Ge1 Nb1 Rh2 (I4/mmm) / r2SCAN (remark: metallic, and in good metals electrons carry most of the heat) / bulk/shear modulus ratio: 3.81 / longitudinal sound velocity: 5.48 km s⁻¹ / speed of sound (transverse waves): 2.42 km s⁻¹ / average sound velocity: 2.73 km s⁻¹ / Debye temperature T_D: 331 K / minimum lattice thermal conductivity κ_min: 0.96 W m-1 K-1
Ca3 Cu4 O12 Ra2 Tl2 (I4/mmm) / r2SCAN+U / ρ_calc: 7.31 g/cm3 / SOC-corrected formation energy: -1.824 eV/atom
Fe1 Rb3 S3 (Cmce) / r2SCAN+rVV10 / V/N: 29.8 Å3/atom
Cu1 F6 Na1 Rh1 (P42nm) / HSE06 / calculated band-gap energy: 3.21 eV
ZrTi3Ir4 (P4/mmm) / r2SCAN / number of 4d electrons per zirconium atom in filled states: 3.1 / Zr 4d-band center vs. E_F (occupied states): -2.77 eV / number of 3d electrons per titanium atom in filled states: 2.8 / Ti 3d-band center vs. E_F (occupied states): -2.77 eV / number of 5d electrons per iridium atom in filled states: 8.0 / Ir 5d-band center vs. E_F (occupied states): -3.44 eV
Mg3 Ni4 Sn2 (P-3m1) / r2SCAN / bulk modulus B: 109 GPa
Br6 Cs3 K1 Tl2 (C2/m) / r2SCAN+rVV10 / effective hole mass 13° away from the [10−1] direction: 2.1 m_e / effective hole mass parallel to b: 4.5 m_e / effective hole mass 13° away from the [101] direction: 8.3 m_e
Ga4 Ir1 Pt1 Sr2 (Amm2) / r2SCAN / formation enthalpy: -0.72 eV/atom